At the HSE06 level, Ga on As's site near the interface of Al2O3 on cation-terminated In0.5Ga0.5As(001) (7.9 Å into the In0.5Ga0.5As from interface 2, the lower cation-terminated (001) face of In0.5Ga0.5As against Al2O3, at a site bonded to 2 Ga + 2 In) (remark: one site in one model; one charge is only metastable; this method missed its lab check) shows a trap energy E_T − E_v in In₀.₅Ga₀.₅As band-edge reference, vertical transition +1 → 0 of 0.18 eV, a reorganization energy in the final charge state, q = +1 → 0 of 0.23 eV and a mass-weighted displacement ΔQ between charge states +1 and 0 of 5.3 amu^½ Å.